First-principles data

Ta(111)/wz-Al$_{0.67}$Sc$_{0.33}$N(0001)/Ta(111) heterostructure under short-circuit conditions, 8 cation planes thick, ordered alloy with zigzag chains of the rarer cation, bcc Ta strained to fit the film, single domain
functional: PBEsol with a finer k-mesh on r2SCAN+rVV10 geometries
remark: the same calculation in HSE06 missed its lab check; the electrode is strained by up to 5.3%; an electrode reconstructed; an interface reacted
electron barrier (interface that the polarization points away from): 0.82 eV
electron barrier (interface that the polarization points toward): 0.40 eV
hole barrier (interface that the polarization points away from): 1.82 eV
hole barrier (interface that the polarization points toward): 2.25 eV

tetragonal (P4mm) PbTiO$_{3}$(001) sandwiched between SrO-terminated SrRuO$_{3}$(001) electrodes under short-circuit conditions, film: 17 cation layers, termination: TiO$_{2}$, electrodes: SrRuO$_{3}$ (cubic perovskite) strained to the film, model: abrupt single-domain
functional: RPBE on r2SCAN+rVV10 geometries
remark: the same calculation in HSE06 missed its lab check; sensitive to spin; carriers spilled into the film in r2SCAN+rVV10, so barriers and fields reflect a pinned band edge, not the interface
electron barrier (interface that the polarization points away from): 1.20 eV
electron barrier (interface that the polarization points toward): -0.12 eV
hole barrier (interface that the polarization points away from): 0.47 eV
hole barrier (interface that the polarization points toward): 1.78 eV

wurtzite-phase Al$_{0.67}$Sc$_{0.33}$N (0001) layer between two grounded N-terminated TaN (111) contacts, single-domain film of 8 cation layers, zigzag-chain ordering of the minority cation, abrupt interfaces, rocksalt TaN coherently strained to the film
functional: LDA on r2SCAN+rVV10 geometries
remark: the same calculation in HSE06 missed its lab check; the electrode is strained by up to 5.4%; an electrode reconstructed
electron barrier (interface that the polarization points away from): 1.12 eV
electron barrier (interface that the polarization points toward): 1.05 eV
hole barrier (interface that the polarization points away from): 1.68 eV
hole barrier (interface that the polarization points toward): 1.75 eV

shorted capacitor of monoclinic (P21/c) Hf0.5Zr0.5O2 (001) between Si-ended CoSi2(001) electrodes, 8 cation planes thick, ordered alloy, clamped to the polar phase's lattice, twofold axis a along the polar phase's long axis, fluorite-type CoSi2 strained to fit the film, abrupt single-domain model
functional: r2SCAN+rVV10
remark: the same calculation in HSE06 missed its lab check; the electrode is strained by up to 5.1%
electron barrier (mean of both interfaces): 0.77 eV
hole barrier (mean of both interfaces): 3.59 eV